Calculated properties

compound; space group; theory; formation energy [eV per atom]
ordered NaAgSe₀.₅Te₀.₅; P4mm, no. 99; LDA; -0.6